Computed values

Task: estimate the rev-vdW-DF2 result for the C(CH₃)CH₂CH₂CH₂CH₂ ring adsorbed on Al/Sc-terminated Al₃Sc(111).
Answer: closest C(ads)–Sc(surf) contact 2.65 Å, closest C(ads)–Al(surf) contact 2.17 Å and max. C-C bond length (adsorbate) 1.55 Å

Q: What does rev-vdW-DF2 give for cyclo[CH2CH2CH2CH2CH] adsorbed on Sc/Si-terminated ScSi(010) (axes c < a < b) (remark: the program warned about an electronic state)?
A: The closest C(ads)–Sc(surf) contact is 2.43 Å, the closest H(ads)–Sc(surf) contact is 2.14 Å and the max. C-C bond length (adsorbate) is 1.55 Å.